crystal & symmetry & case & theory & remark & result \\
\hline
CsPF$_4$ & C2, #5 & - & PET-MAD-S 1.6 (machine-learned potential) & - & incompressibility 15 GPa \\
Sn$_5$HgSe$_6$ & C2/m, #12 & - & vdW-DF-cx & doubtful: it includes the strain energy of another functional's geometry & E$_f$ -0.46 eV atom⁻¹ \\
hydrogen chloride & Fm$\bar{3}$m, #225 & under 1.5 GPa & rev-vdW-DF2 & - & reflectivity at 589 nm 39.53 %; refractive index at a wavelength of 589 nm 3.823; k at 589 nm 1.424; refractive index at a wavelength of 193 nm 0.105; k at 193 nm 0.870 \\
Ge3Si & P21/m & +1% biaxial strain in the (001) plane & DFT (r2SCAN) & - & maximum distance from Si to its first-shell neighbors 2.441 Å; out-of-plane strain ε$_⊥$ for the (001) orientation -0.371 % \\
Pd3Cu7 & C2/m & -2.4% uniaxial strain along [001] & DFT (LDA) & - & density of states within about 0.2 eV of the Fermi energy 0.306 states/eV per atom \\
GaIn$_5$As$_3$Sb$_3$ & Pmm2, #25 & +2.4% axial strain in the [100] direction & DFT (PBEsol) & - & volume 30.7 Å^3/atom \\
Cu$_2$MoTe$_4$ & I$\bar{4}$2m, #121 & - & LMBJ & - & effective mass of electrons 0.68 m_0 \\
Fe3Co2 & P-3m1 & -3% biaxial strain in the (0001) plane & BEEF-vdW & - & magnetic moment per atom 2.25 μ_B/atom \\
PtNiSi2 & Pm & - & WC & - & density of states within about 0.4 eV of the Fermi energy 0.291 states/eV per atom \\
tetragonal rutile vanadium dioxide & - & +1.5% [001]/[100] shear strain & DFT (PBEsol) & - & magnetic moment per atom 0.33 μ_B/atom \\
Ba$_3$SnO$_5$ & P$\bar{4}$3m, #215 & lattice fixed to that of Ba$_3$GeO$_5$ & DFT (r2SCAN) & - & calculated energy band gap 1.74 eV \\
Bi1 Ca2 Hf1 O6 & R3 & +1% uniaxial strain along [1-100] & DFT (PBEsol) & - & volume 13.9 Å^3/atom \\
PbCdF$_4$ & P4/mmm, #123 & - & SevenNet-0 (machine-learned potential) & - & softest optical mode frequency at q = 0 (negative if unstable) 74.23 cm^-1 \\
Rb$_2$BaIrO$_4$ & P$\bar{4}$m2, #115 & - & hybrid DFT (HSE06) & - & calculated energy band gap 2.35 eV \\
Hf$_3$Ti$_2$Se$_7$Te$_3$ & P3m1, #156 & lattice fixed to that of Hf$_3$Zr$_2$Se$_7$Te$_3$ & r²SCAN+rVV10 & - & density of states within about 0.4 eV of the Fermi energy 0.323 states/eV per atom \\
YFeCd$_5$ & P4/mmm, #123 & +1.6% (110) biaxial strain, out-of-plane dimension fixed & HSE12 & not the ground state & density of states within about 0.4 eV of the Fermi energy 0.432 states/eV per atom; highest spin magnetic moment among all atomic sites 3.193 μB \\